Calculated properties

SrTi2H6 (R-3m) by r²SCAN → ρ 3.67 g/cm³, energy relative to competing phases 68 meV per atom, atomisation energy per atom 3.31 eV per atom, total density of states (TDOS) at E_F 0.15 per eV per atom
Li2GaMoO4 (P2/c) by r2SCAN+U → formation energy per atom -2.1 eV per atom
ThVO3 (Pnma) by r2SCAN+U → bulk modulus B 174 GPa
Hf2Ti3Co8In3 (Pm-3m) by r²SCAN → volume per atom 14 Å^3/atom